Calculated properties

With DFT (r2SCAN), we obtain for Al4CO4 (Cmc21, #36) a LTC in the direction of easiest heat flow at room temperature from the phonon Boltzmann equation at the r2SCAN level of 59.72 W m⁻¹ K⁻¹.
Calculations on kotoite (Mg3(BO3)2) with harmonic phonons in HSE06 (as a correction to r2SCAN's) yield an average vibrational frequency calculated with the HSE06 hybrid functional of 538 cm⁻¹, a HSE06 zero-point energy of 100.1 meV per atom, a lowest phonon frequency at cell-doubling wavevectors (HSE06, negative if imaginary) of 86 cm⁻¹, a phonon ω_max (HSE06) of 1438 cm⁻¹, an rms vibrational amplitude of oxygen along a single axis at 0 K with the HSE06 hybrid functional of 0.0523 angstrom and a HSE06 mean force constant of O of 340 N/m.
With Boltzmann equation in r2SCAN+rVV10, we obtain for CsAgNpS3 (Cmcm, #63) (remark: without scattering by spins) a r2SCAN Boltzmann-transport lattice thermal conductivity anisotropy (highest/lowest direction) at room temperature of 3.89, a κ_lat along the lowest-conductivity axis (T = 300 K, BTE, r²SCAN) of 1.01 W m⁻¹ K⁻¹ and an average lattice thermal conductivity at room temperature (r2SCAN+rVV10) of 2.57 W m⁻¹ K⁻¹.
With hybrid DFT (HSE06), we obtain for Na2Ti2O5 (C2/m, #12) a formation energy from the elements of -2.75 eV atom⁻¹. In the lab, Na2Ti2O5 (orthorhombic) shows a formation enthalpy of -2539.7 kJ/mol (298.15 K).